* L12 ScAl3 [Pm-3m]: r²SCAN with spin–orbit coupling (remark: The undoped crystal's own electrons and holes change the coefficient by 10 μV/K or more up to 10²¹ per cm³ at 300 K, up to 10²¹ at 600 K and up to 10²¹ at 900 K, and the second set's often at heavier doping and lower temperature too. Those values hang on the overlap, and on giving electrons and holes the same relaxation time. r2SCAN can close a real gap. HSE06 gives these bands no gap) intrinsic electron or hole concentration at 300 K 6e+21 per cm³, intrinsic electron or hole concentration at 600 K 6e+21 per cm³, intrinsic electron or hole concentration at 900 K 6.1e+21 per cm³
* VO$_2$ [P$\bar{1}$], 600 K: r²SCAN+U Λ$_{median}$ of heat-carrying phonons 5.6 nm, thermal-conductivity-weighted median phonon group velocity 3.6 km/s, median phonon lifetime (heat-carrying modes) 1.5 ps
* KSmP$_2$S$_6$ [P2$_1$]: r2SCAN refractive index with the optical electric field at polar angle 6° from the z-axis and azimuthal angle 180° from the x-axis 2.112, refractive index n$_b$ (E ∥ b) 2.187, refractive index with the optical electric field at polar angle 84° from the z-axis and azimuthal angle 0° from the x-axis 2.204
* CuGa$_5$S$_8$ [P$\bar{4}$2m]: r²SCAN with spin–orbit coupling intrinsic Seebeck coefficient at 900 K -636 μV K⁻¹
* MnRh2O4 [Fd-3m], at 300 K: r²SCAN+U Λ$_{median}$ of heat-carrying phonons 150 nm, thermal-conductivity-weighted median phonon group velocity 3.1 km/s, median phonon lifetime (heat-carrying modes) 37 ps
* CaVSi$_2$O$_6$ [C2/c], 600 K: r²SCAN+U 50% thermal conductivity accumulation frequency at 100 nm grain size 118 1/cm, 90% thermal conductivity accumulation frequency at 100 nm grain size 449 1/cm
* Ba$_2$Cu$_2$ZrS$_5$ [C2/m]: r²SCAN with spin–orbit coupling (remark: The undoped crystal's own electrons and holes change the coefficient by 10 μV/K or more up to 10¹⁹ per cm³ at 600 K and up to 10²⁰ at 900 K, and the second set's often at heavier doping and lower temperature too. Those values, of which some even have their sign reversed, hang on the gap, and on giving electrons and holes the same relaxation time. r2SCAN usually makes a gap too narrow. HSE06 gives these bands a gap of 0.95 eV) intrinsic electron or hole concentration at 300 K 3.4e+16 per cm³, intrinsic electron or hole concentration at 600 K 3.1e+18 per cm³, intrinsic electron or hole concentration at 900 K 2.1e+19 per cm³
* YCuO$_3$ [Pnma], 600 K: r2SCAN intragrain lattice thermal conductivity along a for a grain size of 100 nm 2.4 W/m·K, single-grain lattice thermal conductivity κ$_l$ (b axis, 100 nm grain) 5.6 W/m·K, intragrain lattice thermal conductivity along c for a grain size of 100 nm 3.4 W/m·K
* IrGeP [Pmn21]: r2SCAN frequency of the highest polar LO mode 461 1/cm
* chalcopyrite ZnSiP$_2$, 600 K: r2SCAN cubic anharmonicity of the forces at classical thermal amplitudes as a percentage of the harmonic term 22, % of heat-carrying phonon scattering from 4ph processes 12, percentage of lattice thermal conductivity from wave-like tunnelling 2
* Mg2TeSe [P3m1]: r²SCAN+rVV10 and r²SCAN Frohlich constant for electrons 0.664, electron polaron binding energy 26 meV, electron-polaron mass m$_{pol}$ 0.25 m_0, hole Fröhlich coupling constant 1.48, E$_b$ (hole polaron) 58 meV, effective mass of the hole polaron 1.7 m_0
* Hf$_2$TiO$_6$ [P4$_2$/mnm], 300 K: r2SCAN 50% thermal conductivity accumulation frequency at 100 nm grain size 92 1/cm, 90% thermal conductivity accumulation frequency at 100 nm grain size 267 1/cm